We ran HSE06 hybrid DFT on In3Al3As3N2Sb in Cm (remark: doubtful: it includes the strain energy of another functional's geometry) and found that its E_mix (ref. In3Al3As5Sb and In3Al3N5Sb, both Cm) is 116.3 meV atom⁻¹.